DFT results

- rhombohedral Li₄Au₂InSn (R3m, rhombohedral): PBEsol density of states within about 0.2 eV of the Fermi level 0.282 states/eV per atom
- InGa3O6 (R3), +3% biaxial strain in the (0001) plane: LDA mean electron effective mass 0.19 electron masses
- Sr2BiTaO6 (R-3): vdW-DF-cx formation energy -2.9 eV per atom
- tetragonal Sr₂TiNbO₆ (P4/mmm, tetragonal): PBE density of states within about 0.2 eV of the Fermi level 0.197 states/eV per atom
- tetragonal Cs₂YAgCl₆ (P4/mmm, tetragonal), P4/mmm order with 67% unlike pairs: PBEsol density 3.769 g/cm³, mean distance to the nearest neighbour 2.818 Å
- hexagonal LaAuIn (P6̄2m, hexagonal), on the lattice of LaRhIn: PBE mean distance to the nearest neighbour 2.945 Å, mean distance from the Au site to its 9 nearest neighbours 3.017 Å
- tetragonal Au₃In₃N₂Sb₂ (P4mm, tetragonal), at 1 GPa: RPBE volume 22 Å³ per atom
- triclinic HfTiZr₂O₈ (P1̄, triclinic), -1.5% biaxial strain in the (001) plane: PBEsol energy relative to the unstrained cell 6.295 meV/atom, mean in-plane stress, positive in tension -5.388 GPa